Calculated properties

rhodium vanadate [Cm, no. 8], no spin by r²SCAN+U => calculated density 5.94 g/cm^3
Li2BaS2 (lithium barium sulfide) [I4/mmm, no. 139], temperature: 300 by Boltzmann equation in r²SCAN+rVV10 => BTE-calculated mean phonon thermal conductivity κph at room temperature using the r²SCAN functional 4.77 W/(m K), smallest eigenvalue of the κL tensor at room temperature (r2SCAN-BTE) 4.10 W/(m K), ratio of largest to smallest principal lattice thermal conductivity at room temperature from the phonon Boltzmann equation at the r²SCAN level 1.24, mean fractional phonon linewidth ⟨Γ/ω⟩ at room temperature from vdW-corrected r²SCAN 2.4 %, fractional contribution of intermode tunnelling to κph at room temperature from the phonon Boltzmann equation in r2SCAN 3.10 %
ZrTiN2 (zirconium titanium nitride) [P6_3/mmc, no. 194] by HSE06 => calculated density 6.49 g/cm^3, energy relative to competing phases 92 meV per atom
HgZnSnS4 (mercury zinc tin sulfide) [I-4, no. 82] by r²SCAN+rVV10 => bulk modulus B 38 GPa
CsYZnS3 (cesium yttrium zinc sulfide) [Cmcm, no. 63] by r²SCAN+rVV10 => net magnetic moment μ 0.00 μB/atom
Ca2CrVO6 [P21/c] by r²SCAN+U => modulus of rigidity (G) 107 GPa, tensile modulus 272 GPa
intermetallic TiIr2Be [Fm-3m, no. 225] by r²SCAN => modulus of rigidity (G) 139 GPa, tensile modulus 354 GPa
Cu2ZnTiTe4 (copper zinc titanium telluride) [P-42m, no. 111], temperature: 300 by derived from AMSET without the carriers' screening of phonons (r²SCAN's bands fitted to HSE06's, with spin-orbit coupling), and from the phonons' Boltzmann equation (r²SCAN) => peak p-type ZT at 900 K with the lattice thermal conductivity scaled from 300 K 0.72
La2Ga3AlN6 (lanthanum gallium aluminum nitride) [P1, no. 1] by an optimally tuned hybrid with spin-orbit coupling => calculated band gap 2.77 eV
CoMnCr4O8 (cobalt manganese chromium oxide) [F-43m, no. 216] by r²SCAN+U => calculated density 5.04 g/cm^3, energy relative to competing phases 1 meV per atom
MgRu2O8 [P1], (101) surface by r²SCAN+rVV10 (remark: perhaps lowered by a distortion) => specific surface energy 0.18 J/m^2
B3 beryllium selenide, temperature: 300, mass of: Be, mass: 3.0 by Boltzmann equation in r²SCAN+rVV10, with Be's mass set to 3 => off-diagonal share of the phonon thermal conductivity at room temperature from r2SCAN Boltzmann transport with one atomic species assigned a different mass 0.43 %, four-phonon contribution to the total scattering rate of heat-carrying phonons at room temperature with one element's mass modified (BTE, r2SCAN) 2.8 %, phonon mean free path at 50% cumulative lattice thermal conductivity at room temperature (BTE, r2SCAN, one element's mass changed) 247.1 nm, κL along a at room temperature (BTE, r2SCAN, one element's mass modified) 107.05 W/(m K), phonon thermal conductivity along the b axis at room temperature from r²SCAN Boltzmann transport calculations with the mass of one atomic species modified 107.05 W/(m K), κL along c at room temperature (r2SCAN BTE, mass of one atomic species changed) 107.05 W/(m K)
CdAlGe3Si3AsS [R3m] by HSEsol => calculated min. direct gap 1.22 eV, calculated density 4.16 g/cm^3, energy relative to competing phases 38 meV per atom
CaMgSn2Te4 [P4mm] by r²SCAN+rVV10 => volume per atom 30.7 A^3/atom
sulvanite-type Cu3VTe4 [P-43m], temperature: 600, bands: hse06, carriers: electrons, doping: 19 by AMSET without the carriers' screening of phonons (r²SCAN's bands fitted to HSE06's, with spin-orbit coupling) => AMSET-calculated electron mobility μe at 600 K 34 cm²/(V s), electron mobility μe at 600 K along the second-highest-mobility axis (AMSET) 34 cm²/(V s), relative contribution of polar optical phonons to electron scattering in the pure crystal at 600 K 92 %, 1/τ_POP (electrons, pure crystal, 600 K) 35.2 per ps, μe (n = 10¹⁹ cm⁻³, 600 K, AMSET) 23 cm²/(V s), AMSET n-type conductivity at 600 K for n = 10¹⁹ cm⁻³ 37 S/cm
Cu3CdO4 [Pm-3n] by r²SCAN+U (remark: with a line 93% as strong at 382 cm⁻¹) => position of the strongest IR band 511 1/cm
AlGe2As [Pmm2, no. 25], (010) slab by r²SCAN => specific surface energy 1.06 J/m^2
Li2CdZnGa6As8 [Pmm2], (010) surface by r²SCAN+rVV10 => specific surface energy 0.78 J/m^2
Ba4Pd2Ge [I-42d] by r²SCAN => calculated density 5.68 g/cm^3, energy relative to competing phases 64 meV per atom, cohesive energy of the solid 3.44 eV/atom
gallium oxide [Ia-3, no. 206], temperature: 300 by Boltzmann equation in PET-MAD, on a structure that the potential relaxed and DFT didn't => κC/(κP + κC) at room temperature (phonon BTE, ML potential) 17.00 %, four-phonon scattering fraction for heat-carrying phonons at room temperature (BTE, MLIP) 3.0 %, thermal-conductivity-weighted median phonon mean free path at room temperature from the BTE with a machine-learning interatomic potential 72.4 nm, phonon thermal conductivity along a at room temperature from the BTE with MLIP force constants 9.46 W/(m K), MLIP-based phonon thermal conductivity in the b direction at room temperature from Boltzmann transport theory 9.46 W/(m K), lattice thermal conductivity along the c axis at room temperature (BTE, MLIP) 9.46 W/(m K); vs experimental value: Ga2O3 (β, C2/m): thermal conductivity = 21 W/(m K)
Th2CO2 [P-3m1, no. 164] by r²SCAN => net magnetic moment μ 0.00 μB/atom
KCu2Te2 (potassium copper telluride) [I4/mmm, no. 139] by r²SCAN => bulk modulus B 31 GPa
intermetallic Cs4MgBi2 [I4/mcm, no. 140] by r²SCAN => net magnetic moment μ 0.09 μB/atom
BeMg4Si10O25 [P2/c, no. 13] by r²SCAN => ΔEf -2.99 eV/atom
Ac2Ge2O7 [P-1] by r²SCAN => volume per atom 15.5 A^3/atom
WFe2B2 (tungsten iron boride) [P4_2/mnm, no. 136] by r²SCAN (remark: the magnetic order is undecided) => net magnetic moment μ 0.48 μB/atom
LiGeB3 [Pa-3, no. 205] by r²SCAN => ΔEf -0.12 eV/atom
intermetallic Ag3Cd3In [I4mm, no. 107], start: r²SCAN by G0W0@r²SCAN => G0W0 quasiparticle lifetime of electrons 2 eV above the Fermi level 20.9 fs, mean free path for inelastic scattering of 2 eV electrons at the G0W0 level 26.4 nm, inelastic lifetime τ of 2 eV holes in the G0W0 approximation 13.5 fs, G0W0 hole inelastic mean free path at 2 eV 15.8 nm, mean free path for inelastic scattering of 5 eV electrons at the G0W0 level 5.0 nm
LiMg2B4 (lithium magnesium boride) [R-3m, no. 166], spin-orbit: if heavy by linear response in r²SCAN => electron-phonon coupling constant λ 0.64
ZrSe2S [P2_1/m, no. 11] by vdW-DF-cx => calculated density 5.30 g/cm^3, energy relative to competing phases -14 meV per atom
Ti4Be5Si3 (titanium beryllium silicide) [Amm2, no. 38] by r²SCAN => modulus of rigidity (G) 135 GPa, tensile modulus 313 GPa
Ge4Se3S [P-1, no. 2] by r²SCAN+D4 with independent particles and HSE06's gap, where absorption reaches 1 per μm (remark: 0.52 eV above the gap) => E(α = 1 μm⁻¹) 2.00 eV